DFT results

mBEEF predicts that Mg3HfTi2Ir3Al3 (space group Imm2) (remark: doubtful) has a mean electron mass of 1.70 electron masses.
DFT-PBEsol predicts that TiSiC₂ (space group P6₃mc, #186) has a mean electron mass of 0.36 electron masses.
DFT-HSE06 predicts that MgZnGe (space group F4̄3m, #216) (remark: without LO-TO splitting) has a top optical phonon of 228 cm⁻¹.
PET-OMAD-S (machine-learned potential) predicts that LaInSi₂ (space group P3̄m1, #164) (-4.5% biaxial strain in the (11-20) plane, other dimensions held) has a lowest optical phonon at the zone centre (negative if imaginary) of 60.22 cm⁻¹.